Computed values

| Crystal | Case | Theory | Remark | Result |
|---|---|---|---|---|
| the aqueous oxidation of the Ge-Ge bond of GeH2(GeH3)-GeH3 (a cluster model of germanium) by H2O2 | no further explicit waters, etchant at 1 mol/L, one-step oxidation | ωB97M-V/SMD//B3LYP-D4 | this method missed its lab check; a closed shell was kept, though an open one is lower; probably too high, as this functional overestimates saddles with a long O-O bond | Gibbs energy of the transition state relative to the separated reactants (2 Ge-O bonds form, Ge-Ge breaks, O-O breaks and H transfer, 25 °C) 188.6 kJ/mol |
| GeH2(GeH3)-GeH3 as a germanium cluster model, Ge-Ge bond oxidized by H2O2(aq) with F⁻(aq) | microsolvated by 3 additional waters, 1 M etchant with its components preassociated, oxidation in a single step | PBE0-D3(BJ)/SMD//B3LYP-D4 | this method missed its lab check | Gibbs energy of the transition state relative to the separated reactants (2 Ge-O bonds form, Ge-Ge breaks, O-O breaks and H transfer, 25 °C) 155.5 kJ/mol |
| Ge–Ge bond oxidation in Ge(GeH3)3-GeH3 (a germanium cluster model) by H2O2 in aqueous solution | one-step oxidation pathway at c_etchant = 1 M, model with 3 additional explicit H₂O | r2SCAN-D4/SMD//B3LYP-D4 | this method missed its lab check | Gibbs free energy of activation from the separated reactants, 2 × Ge–O formed, Ge–Ge and O–O broken, T = 25 °C 138.8 kJ/mol |
| the aqueous cleavage of the Y-O bond of Y(OH)F(H2O)-OY(OH)2(H2O) (a cluster model of Y2O3) by water | 3 further explicit waters, in pure water, hydrolysis | LC-ωPBE-D3(BJ)/SMD//B3LYP-D4 | this method missed its lab check; includes the metal's uptake of water; the metal may hold too few waters; forms with a further bridge, which can be much lower, were left out | ΔG‡ (Y–O cleavage, 25 °C, vs. separated reactants) -34.5 kJ/mol; product-complex free energy at 25 °C, referenced to the free reactants -48.7 kJ/mol |